Calculated properties

TaSi2 (space group P6222), free-standing 1.18 nm diameter [2-1-10] nanowire, 36 atoms per repeat, as Ta12Si24 / PBEsol on rescaled r2SCAN geometries (remark: partly reconstructed from the ideal cut) / N(E_F): 0.509 states/(eV atom)
cobalt metal (space group P6₃/mmc, #194), unsupported nanowire of diameter 1.34 nm with its axis along [0001], made, 54-atom repeat unit / r2SCAN on rescaled PBEsol geometries (remark: a lower magnetic state may have been missed) / N(E_F): 0.600 states/(eV atom)
scandium trialuminide (space group Pm3̄m, #221), randomly distributed substitutional Ge on Al sites, defect-to-lattice-site ratio 12.0:100, corresponding to 16% of the aluminum positions / r2SCAN on PBEsol geometries / N(E_F): 0.34 states/(eV atom)
iridium (space group Fm3̄m, #225), randomly distributed substitutional Mo on Ir sites, 2.9 defects per 100 lattice sites / r2SCAN on PBEsol geometries / N(E_F): 0.83 states/(eV atom)
TiSi (space group Pnma), randomly placed F atoms on Si sites, 6.2 per 100 lattice sites, or 12% of the Si sites / PBEsol (remark: many defects may have changed form on relaxing) / N(E_F): 0.48 states/(eV atom)
triniobium aluminide (space group Pm3̄n, #223), unsupported nanowire of diameter 0.42 nm with its axis along [100], made, 4 atoms/cell, cell formula AlNb₃ / r²SCAN (remark: another spin state competes) / Fermi-level density of states D(E_F) after broadening (E_F lying in the energy gap): 0.0012 states/(eV atom)
Al₃Ir (space group P6₃/mmc, #194), freestanding (0001) thin film (t = 0.39 nm), 3-layer slab, Al-terminated on both sides, surface layer 1.32 Å above the next Al/Ir layer before relaxation / r²SCAN (remark: magnetic here, unlike the bulk, perhaps spuriously; another spin state competes) / N(E_F): 1.37 states/(eV atom)
hafnium disilicide (space group Cmcm, #63), freestanding (001) thin film (t = 1.82 nm), number of atomic layers N = 10 / RPBE on rescaled r2SCAN geometries / N(E_F): 0.266 states/(eV atom)
niobium monoarsenide (space group I4₁md, #109), freestanding (001) thin film (t = 2.95 nm), thickness: 20 atomic layers, termination: asymmetric (Nb on top), adsorbate: O (ordered, top side only), coverage: 8.3 atoms/nm² / PBEsol on rescaled r2SCAN geometries / N(E_F) per atom of the conductor: 0.187 states/(eV atom)
AlOs (space group Pm3̄m, #221), unsupported nanowire of diameter 1.17 nm with its axis along [100], made, 24 atoms/cell, cell formula Al₁₂Os₁₂ / r²SCAN (remark: magnetic here, unlike the bulk, perhaps spuriously; functionals differ widely on its moments) / N(E_F): 0.676 states/(eV atom)
diplatinum silicide (space group I4/mmm, #139), freestanding (101) thin film (t = 0.33 nm), 3 atomic layers, Pt termination top and bottom, bulk-truncated d_12(Pt–Si) = 0.82 Å / PBEsol + non-self-consistent spin-orbit coupling on rescaled r2SCAN geometries / N(E_F): 0.468 states/(eV atom)
tantalum metal (space group Im3̄m, #229), randomly distributed substitutional Ge on Ta sites, 12.0 defects per 100 lattice sites / LDA on PBEsol geometries / N(E_F): 0.94 states/(eV atom)
iridium monosilicide (space group Pnma, #62), freestanding (101) thin film (t = 1.25 nm), 18 atomic layers, Ir termination top and bottom, bulk-truncated d_12(Ir–Si) = 0.21 Å / RPBE on rescaled r2SCAN geometries (remark: functionals differ widely on its moments) / N(E_F): 0.480 states/(eV atom)
tantalum monoarsenide (space group I4₁md, #109), freestanding (001) thin film (t = 4.1 nm), 28 atomic planes, top and bottom surfaces differ, upper one terminated by Ta / PBEsol on rescaled r2SCAN geometries (remark: the relaxation wasn't fully converged) / N(E_F): 0.210 states/(eV atom)
ruthenium metal (space group P6₃/mmc, #194), randomly distributed substitutional Co on Ru sites, concentration of 12.0 per 100 lattice sites, magnetic moments initialized parallel / LDA on PBEsol geometries / N(E_F): 0.94 states/(eV atom)
titanium disilicide (space group Fddd, #70), randomly distributed substitutional Hf on Ti sites, defect-to-lattice-site ratio 6.2:100, corresponding to 19% of the titanium positions / PBEsol / N(E_F): 0.38 states/(eV atom)
ZrSi2 (space group Cmcm), free-standing 0.42 nm diameter [001] nanowire, 3 atoms per repeat, as ZrSi2 / r²SCAN (remark: magnetic here, unlike the bulk, perhaps spuriously; another spin state competes) / N(E_F): 0.589 states/(eV atom)
Al₃Pt₂ (space group P3̄m1, #164), freestanding (101̄0) thin film (t = 1.17 nm), 10-atomic-layer slab with two Al-terminated surfaces / RPBE on rescaled r2SCAN geometries / N(E_F): 0.159 states/(eV atom)
rhodium aluminide (space group Pm3̄m, #221), randomly distributed substitutional W on Rh sites, defect-to-lattice-site ratio 2.8:100, corresponding to 6% of the rhodium positions / PBEsol / N(E_F): 0.23 states/(eV atom)
osmium monosilicide (space group Pm3̄m, #221), freestanding (111) thin film (t = 2.97 nm), 35-atomic-layer slab with two Si-terminated surfaces / PBEsol + non-self-consistent spin-orbit coupling on rescaled r2SCAN geometries / N(E_F): 0.202 states/(eV atom)
TaC (space group Fm-3m), free-standing 0.67 nm thick (100) film, 3 atomic layers / r²SCAN / N(E_F): 0.287 states/(eV atom)
aluminium (space group Fm3̄m, #225), randomly distributed substitutional Ag on Al sites, 5.8 defects per 100 lattice sites / LDA on PBEsol geometries / N(E_F): 0.38 states/(eV atom)
moly disilicide (space group I4/mmm, #139), antisite mixing between the sublattices, LRO parameter η = 0.76 (η = 1 perfectly ordered, η = 0 random), spins initialized parallel / PBEsol (remark: run without spin, though such a defect may be magnetic; relaxed without spin) / N(E_F): 0.29 states/(eV atom) / E − E_perfect per atom: 0.292 eV atom⁻¹
zirconium mononitride (space group Fm3̄m, #225), unsupported nanowire of diameter 1.07 nm with its axis along [110], made, 24 atoms/cell, cell formula Zr₁₂N₁₂ / PBEsol on rescaled r2SCAN geometries (remark: another spin state competes) / N(E_F): 0.439 states/(eV atom)